DFT results

formula  system  method  remark  result
initially clean buckled-dimer Si(100)-p(2×2) with 13.5 F atoms added per nm²  one impact of a neutral 75 eV Ar atom, 0° incidence (along the normal), aimed 0.1 Å from the top Si atom, passing an F 0.8 Å above the top at 1.30 Å and another F 0.6 Å above the top at 1.50 Å, slab temperature 0 K  PBEsol molecular dynamics  not checked against measurements; one trajectory, not a mean  post-relaxation number of broken bonds between the remaining slab atoms 5; N_new, new bonds in the slab between remaining atoms after relaxing 8
amorphous InGaZnO4 (cooled at 3 K/ps)  O atom (of a hydroxyl; neighbours Ga at 1.95 Å (which has 4 O), Zn at 2.05 Å (4 O), Zn at 2.11 Å (4 O); H at 1.021 Å; 1.02 Å from the defect) at an O vacancy holding two H (charge +2; as one H on metal and a hydroxyl; the missing O was bonded to 2 In and 2 Zn; nearest metals In at 2.1 Å, In at 2.1 Å, Zn at 2.2 Å, Zn at 2.5 Å and Ga at 3.4 Å)  r2SCAN  not checked against measurements; a learned potential made the glass; without the cell's charged background, about 0.2 eV higher per unit of positive charge; with the core hole its sign may differ  O 1s binding energy shift in the initial-state approximation, relative to the O mean in the pristine film 0.90 eV; initial-state O 1s core-level shift (CLS) from the same atom's binding energy in the pristine structure 1.51 eV